With r²SCAN, we obtain for tetragonal KIr₂As₂ (I4/mmm) a DOS at EF with SOC of 0.26 per eV per atom.
Calculations on tetragonal Ca₂IrPt₃Si₄ (P-4m2) with r²SCAN yield a DOS at EF with SOC of 0.30 per eV per atom and an atomization energy per atom with SOC of 5.47 eV per atom.
Calculations on tetragonal LaScHfIr₂ (I-4m2) with r²SCAN yield a DOS at EF with SOC of 0.64 per eV per atom and an atomization energy per atom with SOC of 6.22 eV per atom.
With r²SCAN, we obtain for Cs3NaTl2F9 (P-3m1) a DOS at EF with SOC of 0.11 per eV per atom.
Calculations on AcNiSi3 (I4mm) with r²SCAN yield a DOS at EF with SOC of 0.22 per eV per atom.
With r²SCAN, we obtain for monoclinic CoRu₂Ir₃ (P2₁/m) a DOS at EF with SOC of 0.83 per eV per atom and an atomization energy per atom with SOC of 5.98 eV per atom.
With r2SCAN+rVV10, we obtain for monoclinic BaAgSnTe₃ (P2₁/m) a DOS at EF with SOC of 0.39 per eV per atom.
Calculations on Ca2CuHfSe5 (Cmc21) with r²SCAN yield a DOS at EF with SOC of 0.33 per eV per atom.
Calculations on hexagonal Y₃Au₅ (P-62m) with r²SCAN yield a DOS at EF with SOC of 0.42 per eV per atom.
Calculations on hexagonal Nb₂IrGa₃ (P6₃/mmc) with r²SCAN yield a DOS at EF with SOC of 0.39 per eV per atom.
With r²SCAN, we obtain for orthorhombic Fe₂CoSn₃ (Cmmm) a DOS at EF with SOC of 0.57 per eV per atom.
With r²SCAN, we obtain for TaV5Rh2 (P-4m2) a DOS at EF with SOC of 0.53 per eV per atom and an atomization energy per atom with SOC of 5.49 eV per atom.